According to r²SCAN, the (10-10) surface of Zr4SnC3 (space group P63/mmc) has an E_vac − EF of 3.6 eV. At the r²SCAN level, the (112) surface of Nb2Fe2CoSi (space group Cmcm) shows an E_vac − EF of 3.9 eV. According to r²SCAN, the (0001) hexagonal LiSiB surface (space group No. 187) has an E_vac − EF of 3.0 eV. At the r²SCAN+rVV10 level, the (011) monoclinic NiRhBi4 surface (space group No. 14) (ISPIN = 1) shows an E_vac − EF of 4.2 eV. According to r²SCAN, the (010) surface of Ti3SiO (space group Cmcm) has an E_vac − EF of 3.8 eV. According to r²SCAN, the (101) facet of tetragonal iron rhodium (FeRh) (space group No. 129) has an E_vac − EF of 4.4 eV. At the r²SCAN level, the (01-11) trigonal Au2Zn surface (space group No. 164) shows an E_vac − EF of 4.9 eV. At the r²SCAN level, the (10-10) hexagonal Fe6Sn2B surface (space group No. 189) shows an E_vac − EF of 4.5 eV. At the GGA-PBEsol level, the (20-3) monoclinic La4Cu2Te3 surface (space group No. 12) shows an E_vac − EF of 3.1 eV. At the r²SCAN level, the (112) tetragonal RhIrP surface (space group No. 129) shows an E_vac − EF of 5.0 eV. At the r²SCAN level, the (314) surface of V6TcRu (space group I4/mmm) shows an E_vac − EF of 4.0 eV. According to r²SCAN+rVV10, the (10-1) monoclinic TaNi2Se3 surface (space group No. 11) has an E_vac − EF of 5.1 eV. According to r²SCAN, the (110) surface of TaGe (space group P213) has an E_vac − EF of 4.7 eV. At the r²SCAN level, the (10-12) surface of Ti2InN (space group P63/mmc) shows an E_vac − EF of 3.5 eV. According to GGA-PBEsol, the (0001) hexagonal Zr5As3O surface (space group No. 193) has an E_vac − EF of 3.1 eV. At the r²SCAN level, the (310) monoclinic Ti4NbOs surface (space group No. 12) shows an E_vac − EF of 4.2 eV. According to r²SCAN, the (110) orthorhombic NbGaSi surface (space group No. 43) has an E_vac − EF of 4.4 eV. At the r²SCAN level, the (101) orthorhombic Nb3Ir2B4 surface (space group No. 71) shows an E_vac − EF of 4.7 eV. According to DFT-LDA, the (20-25) surface of La2Pt6Si (space group R-3m) has an E_vac − EF of 4.5 eV. According to r²SCAN, the (-131) triclinic LiCr4N5 surface (space group No. 2) has an E_vac − EF of 4.3 eV. At the r²SCAN level, the (0001) hexagonal Ta2InC surface (space group No. 194) shows an E_vac − EF of 4.0 eV. According to r²SCAN, the (103) facet of tetragonal zirconium sesquioxide (Zr2O3) (space group No. 137) has an E_vac − EF of 3.5 eV. According to r²SCAN, the (0001) hexagonal Hf7B10N2 surface (space group No. 187) has an E_vac − EF of 4.2 eV. At the r²SCAN level, the (11-22) surface of Hf2W3Al (space group P63/mmc) shows an E_vac − EF of 4.0 eV.